Within PET-OMat-S (machine-learned potential), ordered Cd₀.₅Zn₀.₅O (space group R3m, No. 160) is found to have a V/N of 14.6 A^3/atom.